Computed values

BaGeTeO₆ in P312, #149 by r²SCAN+rVV10 => atomic volume 14.5 Å3/atom
CsTlO₂ in R3̄m, #166, start: r²SCAN by GW (G₀W₀@r²SCAN) => calculated energy gap 2.24 eV
ordered MgTe₀.₂Se₀.₆S₀.₂ in P1, #1 by DFT-HSE06 => calculated energy gap 3.50 eV
Mg6SiSb2Te in P-4m2 by DFT-PBE => E_form -0.40 eV atom⁻¹
As₂Se₂S in Cm, #8 by HSE06+D3 => net magnetic moment μ 0.00 μ_B/atom
W₇Al₂ in P3̄m1, #164 by DFT-r2SCAN => atomic volume 15.6 Å3/atom
LiCuO₂ in Fd3̄m, #227 by r²SCAN+rVV10 => net magnetic moment μ 0.50 μ_B/atom
potassium pentafluoroaluminate in P4/mmm, #123 by DD-r²SCANH => calculated energy gap 13.12 eV